Calculated properties

PBEsol run on WBeB [P63/mmc] finished: net magnetic moment = 0.0 μB/atom
a learned potential, quasi-harmonic to first order, on a structure that the potential relaxed and DFT didn't run on NaBaSi2O6 [Fm-3m] finished: thermal expansion along c at 300 K by a learned potential = 13.0 10⁻⁶/K